compound, space group, theory, result
rhombohedral SrAu2In, "R-3m, no. 166", DFT-r2SCAN, lattice constant a 4.760 Å; lattice constant c 15.50 Å; density 9.771 g/cm³; mean distance to the nearest neighbour 2.937 Å
tetragonal Sr2Ca2Bi2S, "I4/mmm, no. 139", r²SCAN-L, formation energy -1.40 eV per atom
tetragonal Sc3RuPt2, "P4/mmm, no. 123", DFT-HSE06, volume 17.1 Å³ per atom
hexagonal NiCu4In, "P6/mmm, no. 191", DFT-PBEsol, volume 12.7 Å³ per atom